Computed values

[DFT-PBEsol] Fe₅Hf [F4̄3m], external pressure of 2.5 GPa: atomic volume = 12.3 Å3/atom
[evGW0@r2SCAN] ordered Sn₀.₂₅Ge₀.₇₅Se₂ [P4̄]: computed band gap = 2.61 eV
[LDA+U] Cu₂GeMgSe₄ [I4̄2m], +3% uniaxial deformation along [001]: computed E_g^dir = 0.281 eV
[PET-OMAD-S (machine-learned potential)] ordered TaW₀.₅Mo₀.₅N₂ [P3m1] (remark: without LO-TO splitting): ω_max(Γ) = 604 cm^-1